compound, space group, case, method, remark, result
Ga3AlP4, P-4m2, "+1.5% biaxial strain in the (001) plane, other dimensions held", BEEF-vdW, -, "energy relative to the unstrained cell 4.492 meV/atom; mean in-plane stress, positive in tension 2.492 GPa"
V4NbZr, "F-43m, no. 216", "+1% uniaxial deformation along [111], cell otherwise fixed", r2SCAN, -, calculated band gap 0.0 eV
Zn4Au3AgZr4, "Imm2, no. 44", -, SevenNet-0 (machine-learned potential), -, volume 18 Å³/atom
Al2Ga3N4P, "R3m, no. 160", "under biaxial strain of +1% in the (10-10) plane, other dimensions fixed", r2SCAN, -, "density of states within about 0.2 eV of the Fermi level 0.061 states/eV per atom; energy relative to the unstrained cell 2.979 meV/atom; mean in-plane stress, positive in tension 3.825 GPa"
ZnCuSr2, "Amm2, no. 38", -, PET-MAD-S 1.6 (machine-learned potential), -, bulk modulus 24 GPa
In4ScLuS8, "C2/m, no. 12", -, PET-MAD-S 1.6 (machine-learned potential), -, formation energy -1.2 eV/atom
Cs2H2S, "I4/mmm, no. 139", -, PET-OMAD-S (machine-learned potential), -, bulk modulus 18 GPa
Nb3Hf2N4, "P-3m1, no. 164", -, r²SCAN+SOC, -, density of states within about 0.2 eV of the Fermi level 0.332 states/eV per atom
PtMgLaGe2, "I-4m2, no. 119", in the unit cell of SrMgPtGe2, SOGGA11, -, calculated band gap 0.0 eV
Sn2CaBr6, "R-3m, no. 166", -, PBE0, -, calculated band gap 3.5 eV
Sr4MgS5, I4/mmm, -, PET-MAD-S 1.6 (machine-learned potential), without LO-TO splitting, highest zone-center phonon frequency 356 cm-1
InSn2Au, "I-4m2, no. 119", in the unit cell of AuAg2In, optB88-vdW, doubtful, mean Fermi velocity 12.54 10⁵ m/s